Crystal, Symmetry, Case, Theory, Remark, Result
Nb₂NiS₄Se₂, -, 2D form, PBEsol, doubtful, work function 5.39 eV
Al₅Cu₂NiIr₂, Amm2, "(010)-oriented surface, 6.3-Å-thick slab", HISS, -, density of states within about 0.2 eV of the Fermi level 0.240 states/eV per atom
NiRu₃Sc₂, R-3m, "Oᵢ⁰, vs. pure elements, 24 atoms/cell", OFR2, doubtful: it includes the strain energy of another functional's geometry, formation energy -1.71 eV
Zn₅CdO₆, P31m, "Cd_Zn⁰ (site 2 of 2), vs. pure elements, 36 atoms/cell", PBEsol+D3(BJ), doubtful: it includes the strain energy of another functional's geometry, formation energy 0.81 eV